{"formula": "Al6CuAgNi2", "sg": "P3m1, No. 156", "case": "strained +4.5% in shear between [0001] and [11-20]", "xc": "MACE-MPA-0 (machine-learned potential)", "strain energy per atom [meV/atom]": 5.650, "τ_shear [GPa]": 2.665}
{"formula": "Bi2Sr2O2Se3", "sg": "C2/m, No. 12", "case": "biaxial ε∥ = +3%, (001) plane", "xc": "PBEsol", "strain energy per atom [meV/atom]": 11.18, "half-trace of the in-plane stress tensor (compression negative) [GPa]": 2.392}